Computed values

Q: What does r²SCAN + one-dimensional multiphonon theory with HSE06 coupling give for a defect pair of calcium at the gallium position and the gallium vacancy in GaN (M_tot = 2 μ_B at q = -2, M_tot = 1 μ_B at q = -3) (remark: one charge is never the lowest (negative U); the pair isn't bound at some charges; from an extrapolated curve; other routes probably dominate; such values missed their lab check badly, and real capture can be far faster)?
A: The direct non-radiative multiphonon capture cross-section for holes at 300 K, defect initially in charge state -3 is 3.9e-21 cm².

Task: estimate the PBEsol on HSE06 geometries result for titanium at the hafnium position in hafnon (HfSiO4) (charge +1, spin 1/2, about C1 symmetry, nucleus: Ti with 7 O at 1.93 to 2.23 Å, part of the defect, 2.82 Å from the atom with the most spin) (remark: not checked against measurements).
Answer: ⁴⁷Ti quadrupolar coupling constant 30.3 MHz

Q: What does r²SCAN with a full core hole give for an O atom (neighbours Ga at 1.83 Å (which has 4 O), Ga at 1.83 Å (4 O), Ga at 2.08 Å (5 O)) in amorphous ternary oxide containing gallium and zinc in a mole ratio of 1 to 2 (no defects, quench #1, broadening = 1 eV, energy calibrated to expt. ZnO peak) (remark: such values missed their lab check; a learned potential made the glass)?
A: The oxygen K-edge XAS onset (0.25 Mb cross-section threshold) is 532.54 eV, the center of mass of the O K-edge XAS spectrum between 528 and 548 eV is 538.73 eV, the location of the 1st of 4 maxima in the O K-edge absorption cross-section is 534.8 eV, the O K-edge XAS peak position (peak 2 of 4) is 538.6 eV, the O K-edge XANES peak position (peak 3 of 4) is 541.8 eV and the oxygen K-edge absorption peak energy (4th of 4 peaks) is 545.7 eV.

Q: What does r²SCAN give for diffusion of Cu on interstitial sites along the (0001) twin boundary in TaN of WC type (remark: not checked against measurements)?
A: The migration energy barrier in the [11-20] direction is 3.91 eV and the migration energy barrier in the [-1100] direction is 3.91 eV.

Q: What does HSE06 give for a defect pair of germanium at the gallium position and nitrogen at the oxygen position in β-Ga2O3 [C2/m, monoclinic] (charge +1, spin 1/2, on the Ga site with 4 O at a mean 1.84 Å and the O site with 3 Ga at a mean 1.87 Å, about C1 symmetry, nucleus: Ga with 4 O at 1.83 to 1.86 Å, 3.42 Å from the atom with the most spin) (remark: the isotropic part lacks core polarization)?
A: The A_iso(⁶⁹Ga) is -7.35 MHz and the dipolar hyperfine coupling T(⁶⁹Ga) (A∥ = A_iso + 2T) is 0.39 MHz.

Q: What does harmonic transition-state theory on RPBE//rev-vdW-DF2 give for the reaction Rh(cod)(Cp)* → Rh(cod)* + (Cp)* on Rh(211) precovered with 7.3 CO per nm² (1.78 nm² cell, cod: 1,5-cyclooctadiene) (remark: an adsorbate's ring lies on the surface, and has nearly left its metal; may be too fast, as any rise to the separated fragments isn't counted; the reactant is unbound in this method, so this means little)?
A: The log₁₀ of the forward rate constant kf (s⁻¹) at 200 °C is 6.6, the log₁₀ of the forward rate constant kf (s⁻¹) at 300 °C is 7.6 and the log₁₀ of the forward rate constant kf (s⁻¹) at 400 °C is 8.3.

Q: What does r²SCAN+rVV10 give for AlN in the flat-layer P6_3/mmc-type hexagonal structure (planarity imposed), cation sites 6.25% occupied by Zr and 2.08% vacant for charge neutrality (-3% biaxial strain relative to the wurtzite phase's (0001) plane, one Al44Zr3N48 SQS cell) (remark: not checked against measurements)?
A: The ΔE relative to the wurtzite film is 551.0 meV per formula unit.

Task: estimate the harmonic transition-state theory on optB88-vdW//rev-vdW-DF2 result for the reaction Al(C2H5)2* + Ti(CH3)Cl3* → Al(C2H5)2Cl* + Ti(CH3)Cl2* on Al-terminated Al3Ti(110) (remark: the same calculation in rev-vdW-DF2 missed its lab check on barriers; further bonds break past the saddle).
Answer: log10 of the forward reaction rate per site in s⁻¹ at unit coverages and 200 °C 7.0, log10 of the forward reaction rate per site in s⁻¹ at unit coverages and 300 °C 8.0, log10 of the forward reaction rate per site in s⁻¹ at unit coverages and 400 °C 8.7 and log10 of the reverse rate coefficient in s⁻¹ per surface site at 300 °C, for unit coverages of the reacting species 10.6